H interstitial near the interface between HfO2/SiO2 and Si0.5Ge0.5(001) strained to Si, d = 1.3 Å from interface 1 (upper Si0.5Ge0.5(001)/a-SiO2 interface) into amorphous SiO2, q = +1: 1 Si neighbours, q = -1: 1 Si neighbours
functional: HISS
remark: one site in one model; its rebonding leaves an atom further out short of a bond; not converged with the cell's size; the same calculation in HSE06 missed its lab check
transition level above valence band of Si0.5Ge0.5 (+1/-1): 0.02 eV

C1 Mo2 (Pbcn), In_Mo center
functional: r2SCAN
Bader charge of In: 0.75 e
magnetic moment of In: 0 μB
relaxation volume: 4.8 Å³
shortest In-C distance: 2.28 Å
shortest In-Mo distance: 2.82 Å

θ-Al2O3 (C2/m), N_O center, charge state +2, 3-fold coordinated O site, C1 symmetry
functional: HSE06 at r²SCAN's lattice
bond length N-O (at the defect): 1.371 Å

W–O bond cleavage in WO2(OH)-OWO2OH (a cluster model of WO3) by HF in aqueous solution, microsolvated by 4 extra waters, 1 mol/L etchant, metal binds the entering ligand first
functional: r²SCAN-D4/SMD//B3LYP-D4
remark: this method missed its lab check; includes the metal's uptake of water; the metal may hold too few waters; forms with a further bridge, which can be much lower, were left out
Gibbs energy of the reactant complex relative to the separated reactants (25 °C): -44.2 kJ/mol
Gibbs energy of the first transition state relative to the separated reactants (W-F forms and 2 H transfers, 25 °C): -30.6 kJ/mol
Gibbs energy of the intermediate relative to the separated reactants (with the bond whole and a new group other than water on the metal, 25 °C): -73.6 kJ/mol
Gibbs energy of the second transition state relative to the separated reactants (W-O breaks, 25 °C): -20.3 kJ/mol
Gibbs energy of the product complex relative to the separated reactants (25 °C): -47.4 kJ/mol

amorphous In-Ga oxide (In:Ga = 1:5), In atom (bonded to 6 O at 2.03 to 2.43 Å), defect-free, quenched sample 8
functional: r2SCAN
remark: such values missed their lab check, which had only other elements; a learned potential made the glass
quadrupole coupling C_Q of ¹¹⁵In: -306 MHz
field-gradient asymmetry η: 0.79

reaction CH3OH* → CH3* + OH* on Ir(111) precovered with 1.9 hfac per nm², 1.61 nm² cell, hfac: hexafluoroacetylacetonate
functional: harmonic transition-state theory on r²SCAN+rVV10//rev-vdW-DF2
remark: the same calculation in rev-vdW-DF2 missed its lab check on clean surfaces' barriers
log10 of the forward rate constant in s⁻¹ (200 °C): -10.1
log10 of the forward rate constant in s⁻¹ (300 °C): -6.1
log10 of the forward rate constant in s⁻¹ (400 °C): -3.2
log10 of the reaction probability per collision from the gas (300 °C, if the layer doesn't block it): -12.8

monoclinic HfO2 (P2_1/c), N_O-N_O, most favourable atomic arrangement for each defect charge
functional: DD-r²SCAN
remark: the spin is unsure; the supercell may bias an open shell's anisotropy; not checked against measurements
lowest principal value of the elastic dipole (positive if it expands the crystal) (charge +2, Fermi level at the valence band top): 1.3 eV
middle principal value of the elastic dipole (positive if it expands the crystal) (charge +2, Fermi level at the valence band top): 5.9 eV
highest principal value of the elastic dipole (positive if it expands the crystal) (charge +2, Fermi level at the valence band top): 11.7 eV

monoclinic Ga2O3, Mg_Ga-v_Ga, 4-fold O-coordinated Ga site (mean distance 1.84 Å) and 4-fold O-coordinated Ga site (mean distance 1.84 Å), total magnetic moment 2 μB for q = +2 and 1 μB for q = +1
functional: r2SCAN
remark: the same atoms are lower as another defect; one charge would lose its carrier to a band; this method missed its lab check
transition level above valence band (+2/+1): -0.13 eV
transition level below conduction band (+2/+1): 3.15 eV